Q: What does r2SCAN meta-GGA give for O16 Rh1 Sn11 Sr4 (space group P1) (remark: the magnetic order is undecided)?
A: The net magnetization is 0.0 μB per atom.

Q: What does GGA-PBEsol give for B53 Li1 Y27 (space group P$\bar{6}$m2)?
A: The net magnetization is 0.0 μB per atom.

Task: estimate the rev-vdW-DF2 result for Bi3 Sb1 (space group R3m).
Answer: net magnetization 0.0 μB per atom

Task: estimate the r²SCAN, harmonic result for ZrTa2C3 (space group P-3m1).
Answer: r2SCAN frequency of the lowest optical mode at Γ (negative values denote imaginary frequencies) 96 cm^-1, max. phonon frequency at q = 0 (r2SCAN, without NAC) 657 cm^-1, lowest cell-doubling phonon frequency (r2SCAN, negative if imaginary) 76 cm^-1, wavenumber of the largest imaginary mode at the r²SCAN level (written as negative, 0 if absent) 0 cm^-1, maximum phonon frequency (r2SCAN) 694 cm^-1 and avg. phonon freq. (DFT, r2SCAN) 374 cm^-1